| crystal | case | functional | remark | result |
|---|---|---|---|---|
| oxygen vacancy with an added fluorine atom near the interface of SiO2 deposited on the polar faces of GaN | 1.2 Å into the amorphous SiO2 from interface 1, the Ga face, (0001), of GaN against SiO2 | HISS | one site in one model; a metastable level in HSE06; includes a wider rearrangement of the stack; the same calculation in HSE06 missed its lab check | thermodynamic charge transition level ε(0/-1) referenced to the GaN valence band maximum 3.47 eV |
| interstitial hydrogen near the interfaces of Si3N4 with the two polar faces of GaN | 2.7 Å into the amorphous Si3N4 from interface 1, the Ga face, (0001), of GaN against Si3N4, bonded to 1 N at charge +2, bonded to 1 Si at charge -1 | HISS | one site in one model; one charge is only metastable; the glass itself may hold the carrier; the defect moves or rebonds away from this site; the same calculation in HSE06 missed its lab check | thermodynamic charge transition level ε(+2/+1) referenced to the GaN valence band maximum 0.33 eV |
| interface-adjacent O interstitial in the Al2SiO5/GaN(0001) heterostructure | 1.3 Å into the GaN from interface 2, the N face, (000-1), of GaN against Al2SiO5, bonded to 4 Ga at charge +2, bonded to 3 Ga at charge -2 | r2SCAN | one site in one model; a metastable level in HSE06; the same calculation in HSE06 missed its lab check | thermodynamic charge transition level ε(+1/0) referenced to the GaN valence band maximum 0.66 eV |